Simulation summary

Calculations on NaMnPaSe4 (Imma, no. 74) with r2SCAN+rVV10 yield an electric field gradient Vzz at Na of -1.07 ×10²¹ V/m², an EFG asymmetry (Na) of 0.38, a modulus of the sodium nuclear quadrupole coupling e²Qq/h of 2.70 MHz, a Na NQR frequency ν_NQR (highest line) of 1.38 MHz, an electric field gradient Vzz at Mn of -1.88 ×10²¹ V/m² and an EFG asymmetry (Mn) of 0.68.
Calculations on Zr2Co2Ga (C2/c, no. 15) with r2SCAN meta-GGA yield an electric field gradient Vzz at Zr of 4.85 ×10²¹ V/m², an EFG asymmetry (Zr) of 0.49, a modulus of the zirconium nuclear quadrupole coupling e²Qq/h of 20.6 MHz, a Zr NQR frequency ν_NQR (highest line) of 5.93 MHz, an electric field gradient Vzz at Co of 2.23 ×10²¹ V/m² and an EFG asymmetry (Co) of 0.67.
Calculations on Fr3Co2F7 (I4/mmm, no. 139) with r2SCAN+U yield an electric field gradient Vzz at Co of 8.50 ×10²¹ V/m², an EFG asymmetry (Co) of 0.23, a modulus of the cobalt nuclear quadrupole coupling e²Qq/h of 86.3 MHz and a Co NQR frequency ν_NQR (highest line) of 18.4 MHz.
Calculations on BaRh2SnP (I4mm, no. 107) with r2SCAN meta-GGA yield an electric field gradient Vzz at Sn of -9.59 ×10²¹ V/m², an EFG asymmetry (Sn) of 0.00, an electric field gradient Vzz at P of -1.13 ×10²¹ V/m² and an EFG asymmetry (P) of 0.00.
Calculations on RuIr3Ga4 (Pmmm, no. 47) with r2SCAN meta-GGA yield an electric field gradient Vzz at Ru of -4.77 ×10²¹ V/m², an EFG asymmetry (Ru) of 0.21, a modulus of the ruthenium nuclear quadrupole coupling e²Qq/h of 53.1 MHz and a Ru NQR frequency ν_NQR (highest line) of 15.8 MHz.
With r2SCAN meta-GGA, we obtain for ScMg2Ga3 (P4/mmm, no. 123) an electric field gradient Vzz at Sc of 1.30 ×10²¹ V/m², an EFG asymmetry (Sc) of 0.00, a modulus of the scandium nuclear quadrupole coupling e²Qq/h of 6.93 MHz, a Sc NQR frequency ν_NQR (highest line) of 1.48 MHz, an electric field gradient Vzz at Mg of 0.16 ×10²¹ V/m² and an EFG asymmetry (Mg) of 0.00.
Calculations on V2Rh9Pt (P4/mmm, no. 123) with r2SCAN meta-GGA yield an electric field gradient Vzz at V of -0.40 ×10²¹ V/m², an EFG asymmetry (V) of 0.00, a modulus of the vanadium nuclear quadrupole coupling e²Qq/h of 0.506 MHz and a V NQR frequency ν_NQR (highest line) of 0.108 MHz.
With r2SCAN meta-GGA, we obtain for Ca3Ni2Al2 (Pbcm, no. 57) an electric field gradient Vzz at Ni of -3.73 ×10²¹ V/m², an EFG asymmetry (Ni) of 0.49, a modulus of the nickel nuclear quadrupole coupling e²Qq/h of 14.6 MHz and a Ni NQR frequency ν_NQR (highest line) of 7.60 MHz.
Calculations on L12 Cu3Au (Pm-3m) with r2SCAN meta-GGA yield an electric field gradient Vzz at Cu of 1.79 ×10²¹ V/m², an EFG asymmetry (Cu) of 0.00, a modulus of the copper nuclear quadrupole coupling e²Qq/h of 9.50 MHz, a Cu NQR frequency ν_NQR (highest line) of 4.75 MHz and an electric field gradient Vzz at Au of 0.00 ×10²¹ V/m².
With r2SCAN+rVV10, we obtain for Fr2YbI4 (I4/mmm, no. 139) an electric field gradient Vzz at Fr of -3.58 ×10²¹ V/m², an EFG asymmetry (Fr) of 0.00, an electric field gradient Vzz at Yb of -3.01 ×10²¹ V/m² and an EFG asymmetry (Yb) of 0.00.
With r2SCAN+rVV10, we obtain for C13H9ClN2O2 (P21, no. 4) an electric field gradient Vzz at Cl of 34.3 ×10²¹ V/m², an EFG asymmetry (Cl) of 0.12, a modulus of the chlorine nuclear quadrupole coupling e²Qq/h of 67.7 MHz and a Cl NQR frequency ν_NQR (highest line) of 34.0 MHz.
Calculations on LaRuZn2 (Pnma, no. 62) with r2SCAN meta-GGA yield an electric field gradient Vzz at La of 5.78 ×10²¹ V/m², an EFG asymmetry (La) of 0.99, a modulus of the lanthanum nuclear quadrupole coupling e²Qq/h of 28.8 MHz, a La NQR frequency ν_NQR (highest line) of 5.51 MHz, an electric field gradient Vzz at Ru of 17.1 ×10²¹ V/m² and an EFG asymmetry (Ru) of 0.26.
Calculations on lammerite (copper arsenate) with r2SCAN+U yield an electric field gradient Vzz at As of -5.92 ×10²¹ V/m², an EFG asymmetry (As) of 0.81, a modulus of the arsenic nuclear quadrupole coupling e²Qq/h of 44.5 MHz and an As NQR frequency ν_NQR (highest line) of 24.6 MHz.
With r2SCAN meta-GGA, we obtain for BiInRuO6 (P-31c, no. 163) an electric field gradient Vzz at Bi of -2.50 ×10²¹ V/m², an EFG asymmetry (Bi) of 0.00, a modulus of the bismuth nuclear quadrupole coupling e²Qq/h of 25.5 MHz, a Bi NQR frequency ν_NQR (highest line) of 4.26 MHz, an electric field gradient Vzz at In of 5.82 ×10²¹ V/m² and an EFG asymmetry (In) of 0.00.
Calculations on Zr2Ag3In3 (Pmmm, no. 47) with r2SCAN meta-GGA yield an electric field gradient Vzz at Zr of 2.09 ×10²¹ V/m², an EFG asymmetry (Zr) of 0.79, a modulus of the zirconium nuclear quadrupole coupling e²Qq/h of 8.91 MHz and a Zr NQR frequency ν_NQR (highest line) of 2.44 MHz.
With r2SCAN+rVV10, we obtain for C5H9N9O2S (P-1) an electric field gradient Vzz at S of -21.1 ×10²¹ V/m², an EFG asymmetry (S) of 0.50, a modulus of the sulfur nuclear quadrupole coupling e²Qq/h of 35.4 MHz and a S NQR frequency ν_NQR (highest line) of 18.4 MHz.
With r2SCAN+rVV10, we obtain for Bi4As2S3 (P-3m1) an electric field gradient Vzz at As of 1.16 ×10²¹ V/m², an EFG asymmetry (As) of 0.00, a modulus of the arsenic nuclear quadrupole coupling e²Qq/h of 8.72 MHz and an As NQR frequency ν_NQR (highest line) of 4.36 MHz.
With r2SCAN+rVV10, we obtain for Nb3WTe7Se (R3m, no. 160) an electric field gradient Vzz at W of -21.0 ×10²¹ V/m², an EFG asymmetry (W) of 0.00, an electric field gradient Vzz at Se of -8.55 ×10²¹ V/m² and an EFG asymmetry (Se) of 0.00.
Calculations on BaWN3 (C2, no. 5) with r2SCAN meta-GGA yield an electric field gradient Vzz at Ba of 8.52 ×10²¹ V/m², an EFG asymmetry (Ba) of 0.55, a modulus of the barium nuclear quadrupole coupling e²Qq/h of 48.6 MHz, a Ba NQR frequency ν_NQR (highest line) of 25.5 MHz, an electric field gradient Vzz at W of -17.5 ×10²¹ V/m² and an EFG asymmetry (W) of 0.24.
Calculations on Rb2AmBr6 (C2/m) with r2SCAN+rVV10 yield an electric field gradient Vzz at Rb of -1.01 ×10²¹ V/m², an EFG asymmetry (Rb) of 0.78, a modulus of the rubidium nuclear quadrupole coupling e²Qq/h of 3.25 MHz and a Rb NQR frequency ν_NQR (highest line) of 1.78 MHz.
With r2SCAN meta-GGA, we obtain for Pt4B (Ccce, no. 68) an electric field gradient Vzz at B of 1.38 ×10²¹ V/m², an EFG asymmetry (B) of 0.07, a modulus of the boron nuclear quadrupole coupling e²Qq/h of 1.36 MHz and a B NQR frequency ν_NQR (highest line) of 0.679 MHz.
Calculations on Sr2SnGeN (P21/m) with r2SCAN+rVV10 yield an electric field gradient Vzz at N of 3.52 ×10²¹ V/m², an EFG asymmetry (N) of 0.40, a modulus of the nitrogen nuclear quadrupole coupling e²Qq/h of 1.74 MHz and a N NQR frequency ν_NQR (highest line) of 1.48 MHz.
Calculations on Na4FeO3 (Cc) with r2SCAN+U yield an electric field gradient Vzz at Fe of 6.64 ×10²¹ V/m² and an EFG asymmetry (Fe) of 0.88.
Calculations on V2AuAl (P4/mmm, no. 123) with r2SCAN meta-GGA yield an electric field gradient Vzz at V of -1.24 ×10²¹ V/m², an EFG asymmetry (V) of 0.51, a modulus of the vanadium nuclear quadrupole coupling e²Qq/h of 1.56 MHz, a V NQR frequency ν_NQR (highest line) of 0.326 MHz, an electric field gradient Vzz at Al of -1.71 ×10²¹ V/m² and an EFG asymmetry (Al) of 0.00.